Computed values

Compound; Symmetry; Case; Theory; Remark; Formation enthalpy [eV]
AlGaO3; R3c, No. 161; neutral point defect Va(Ga), vs. pure elements, 40 atoms/cell; DFT-LDA; doubtful: it includes the strain energy of another functional's geometry; 9.28
CGe3Si4; Amm2, No. 38; neutral point defect Va(Ge) (site 2 of 2), vs. pure elements, 32 atoms/cell; PET-MAD-S 1.6 (machine-learned potential); -; 1.44
S8VW3; Pmm2, No. 25; neutral vanadium-on-W antisite defect (site 2 of 3), vs. pure elements, 24 atoms/cell; rev-vdW-DF2; doubtful: it includes the strain energy of another functional's geometry; -0.09
S3SeWZr; P3m1, No. 156; neutral point defect Va(W), vs. pure elements, 24 atoms/cell; r2SCAN+D3(BJ); -; 5.03
Pd3Ru; P63/mmc, No. 194; neutral point defect B(i), 24-atom supercell, Ru-rich conditions; revTPSS; doubtful: it includes the strain energy of another functional's geometry; -0.29
S2Se3Te3Zr4; P3m1, No. 156; neutral point defect Va(Se) (site 3 of 3), vs. pure elements, 48 atoms/cell; DFT (r2SCAN); doubtful: it includes the strain energy of another functional's geometry; 2.45
HgSe2Te2Zn3; Pmm2, No. 25; neutral point defect Va(Te) (next to 2 Hg and 2 Zn), vs. pure elements, 32 atoms/cell; DFT (PBEsol); -; 1.37
As3Ga2In2Sb; Pm, No. 6; neutral point defect Ga(As) (site 3 of 3), vs. pure elements, 32 atoms/cell; WC; doubtful: it includes the strain energy of another functional's geometry; 1.57
Hf2Zr2C3N; R-3m; neutral Zr vacancy, 32-atom cell, from the pure elements; DFT (PBEsol); -; 9.10
Ga4InP5; Imm2, No. 44; neutral point defect Va(P) (next to 2 Ga and 2 In), vs. pure elements, 30 atoms/cell; MACE-MPA-0+D3(BJ) (machine-learned potential); -; 1.67
MgCdZnTe3; P3m1; neutral Zn-on-Mg antisite (site 2 of 2), 48-atom cell, from the pure elements; PET-OMAD-S (machine-learned potential); -; 0.90
anatase HfO2; -; neutral point defect Va(Hf), 30-atom supercell, O-rich conditions; DFT (PBEsol); doubtful: it includes the strain energy of another functional's geometry; 7.00